{"formula": "PtFeO2", "case": "(11-20) film, about 8 Å thick (on the ordered crystal's own axes), with Ni for the outermost Fe", "xc": "HSE03", "calculated band-gap energy [eV]": 0.00}
{"formula": "Y₂PdIn₈", "sg": "No. 123", "case": "Ag incorporated on the In sublattice (site 1 of 3), 1 of 24 replaced", "xc": "DFT-HSE06", "remark": "doubtful", "substitution energy [eV]": 0.14}